Within r2SCAN, rhombohedral Sc2Mg2Au3 in R-3m is found to have a minimum scandium–gold bond distance d_min of 2.77 angstrom and a minimum magnesium–gold bond distance d_min of 2.81 angstrom. rhombohedral AgSeS in R3m was studied in r2SCAN, where its minimum selenium–sulfur bond distance d_min equals 2.16 angstrom and its minimum silver–sulfur bond distance d_min equals 2.64 angstrom. cubic MoFe2 in Fd-3m was studied in r2SCAN, where its shortest Fe–Fe bond length equals 2.40 angstrom and its minimum molybdenum–iron bond distance d_min equals 2.81 angstrom. Within r²SCAN+rVV10, RbGdMnS3 in Cmcm is found to have a minimum manganese–sulfur bond distance d_min of 2.35 angstrom, a minimum gadolinium–sulfur bond distance d_min of 2.77 angstrom and a minimum rubidium–sulfur bond distance d_min of 3.35 angstrom.